We ran transition-state theory on r²SCAN+rVV10 on H2 adsorbed on a full inhibitor layer of 2,2,6,6-tetramethyl-3,5-heptanedione (enol) (bound by Hthd + OH* → C11H19O2* + H2O; 1.4 per nm²) on amorphous SiO2 with 4.1 OH per 100 Å² of surface (cell footprint 1.45 nm², gas pressure set to 10 Pa) (remark: this method missed its lab check on layers' densities and losses; one patch of a glass that a learned potential made; the reference surface relaxed to a lower form; the slab has a lower form) and found that its log10 of the equilibrium fractional coverage by the intact molecule, ignoring reactions (250 °C) is -8.6. We ran transition-state theory on rev-vdW-DF2//r²SCAN+rVV10 on MoF6 adsorbed on a full inhibitor layer of bis(dimethylamino)dimethylsilane (bound by SiMe2(NMe2)2 + H* → SiC4H12N* + C2H7N; 1.8 per nm²), less one molecule per cell, on amorphous Al2O3 with 7.2 OH per 100 Å² of surface (cell footprint 1.11 nm², gas pressure set to 10 Pa) (remark: not checked against measurements; one patch of a glass that a learned potential made; the slab has a lower form; with estimated vibrations) and found that its log10 of the equilibrium fractional coverage by the intact molecule, ignoring reactions (400 °C) is -7.9. When H2 adsorbed on amorphous Si3N4 with 4.3 NH2 and 4.3 NH per nm², carrying the product of Mo(C6H6)2 → Mo(C6H6)* + C6H6 (cell footprint 1.16 nm², gas pressure set to 10 Pa) is calculated with transition-state theory on optB88-vdW//r²SCAN+rVV10 (remark: not checked against measurements; includes a rearrangement of the surface; one patch of a glass that a learned potential made; the adsorbed molecule has a nearly broken bond; the precursor's own reaction is doubtful; the slab has a lower form), the log10 of the equilibrium fractional coverage by the intact molecule, ignoring reactions (250 °C) is -10.0. When HfCl4 adsorbed on a full inhibitor layer of hexafluoroacetylacetone (enol) (bound by Hhfac → C5HO2F6* + ½ H2; 2.0 per nm²) on bare (110) face of tungsten (cell footprint 1.48 nm², gas pressure set to 10 Pa) is calculated with transition-state theory on r²SCAN+rVV10 (remark: not checked against measurements; with estimated vibrations), the log10 of the equilibrium fractional coverage by the intact molecule, ignoring reactions (250 °C) is -7.6. When bis(ethylcyclopentadienyl)ruthenium adsorbed on a full inhibitor layer of ethanol (bound by EtOH → C2H5O* + ½ H2; 6.7 per nm²) on clean TiN(100) (cell footprint 1.78 nm², gas pressure set to 10 Pa) is calculated with transition-state theory on r²SCAN+rVV10 (remark: not checked against measurements; with estimated vibrations), the log10 of the equilibrium fractional coverage by the intact molecule, ignoring reactions (250 °C) is -9.2. When tetrakis(ethylmethylamido)hafnium adsorbed on a full inhibitor layer of aniline (bound by aniline + OH* → C6H6N* + H2O; 4.2 per nm²) on amorphous HfO2 with 6.7 OH per 100 Å² of surface (cell footprint 1.19 nm², gas pressure set to 10 Pa) is calculated with transition-state theory on ωB97M-V//r²SCAN+rVV10 (remark: not checked against measurements; crowded by its periodic images; one patch of a glass that a learned potential made; with estimated vibrations), the log10 of the equilibrium fractional coverage by the intact molecule, ignoring reactions (250 °C) is -8.2. We ran transition-state theory on optB88-vdW//r²SCAN+rVV10 on tricarbonyl(2,3-dimethylbutadiene)ruthenium adsorbed on bare (0001) face of ruthenium (cell footprint 1.01 nm², gas pressure set to 10 Pa) (remark: not checked against measurements) and found that its log10 of the equilibrium fractional coverage by the intact molecule, ignoring reactions (250 °C) is 0.0.